Computed values

Formula & System & Theory & Remark & Anisotropic component (A∥ − A$_{iso}$)/2 of the ⁹¹Zr hyperfine tensor [MHz] \\
\hline
monoclinic ZrO$_{2}$ & defect pair of Ge at the Zr position and Mg at the Zr position (Ge$_{\mathrm{Zr}}$–Mg$_{\mathrm{Zr}}$), charge -1, spin 1/2, about C1 symmetry, nucleus: Zr with 7 O at 2.04 to 2.29 Å, 6.69 Å from the atom with the most spin & r2SCAN on HSE06 geometries & this charge is never the stable one; the isotropic part lacks core polarization; in a test radical the isotropic part was over 25% off the all-electron value & -0.29 \\